First-principles data

At the r²SCAN+rVV10 level, a shorted capacitor of polar (Pca21) Hf0.5Zr0.5O2 (001) between W(110) electrodes (8 cation planes thick, ordered alloy, bcc W strained to fit the film, abrupt single-domain model, polarization counted from cubic fluorite, with Ti in place of the metal of the electrode's first plane at its top interface, polarized toward the top interface) (remark: not checked against measurements; a band edge is near the Fermi level in r2SCAN+rVV10, so carriers may spill into the film) shows an out-of-plane polarization ratio P_mid-film/P_bulk of 79 %.